r2SCAN predicts that LiTa6C6F2 (space group P-4m2) (partner: Cu(111)) has a r²SCAN adhesion energy per unit area on copper (111) of 0.17 J/m², a r2SCAN wetting ratio with Cu(111) of 0.05 and a r2SCAN interface energy with Cu(111) of 2.00 J/m².

r2SCAN gives LiHf3Re2 (space group P-3m1, no. 164) a ΔHf of -0.2 eV/atom.

r2SCAN predicts that PbHfO4 (space group P2/c) has a modulus of elasticity in shear of 67 GPa and a tensile modulus of 176 GPa.

r²SCAN+rVV10 predicts that R-3c LaAlO3(0001) on P63/mmc WS2(0001) has a work of separation (WoS) of 0.365 J/m², a minimum distance across the interface d_min of 2.93 Å and a potential step due to the interface dipole of -0.110 eV.

r2SCAN gives Sc3MgN (space group Pm-3m, no. 221) a modulus of elasticity in shear of 61 GPa and a tensile modulus of 152 GPa.

r²SCAN+rVV10 with HSE06 band edges predicts that zirconia(110) [P2_1/c] on a lutetium niobate (010) [C2/c] substrate has a hole barrier from ZrO2 into LuNbO4 of 1.06 eV and an electron barrier from LuNbO4 into ZrO2 of 1.06 eV.

r²SCAN+rVV10 gives a film of yttrium hexaboride (110) [Pm-3m] on germanium dioxide (110) [P4_2/mnm] a minimum distance across the interface d_min of 1.47 Å and a potential step due to the interface dipole of -0.00780 eV.

r²SCAN+rVV10 gives a film of palladium diarsenide (110) [Pa-3] on lanthanum hafnate (110) [Fd-3m] (remark: this method failed a lab check: work of separation) a work of separation (WoS) of 0.576 J/m².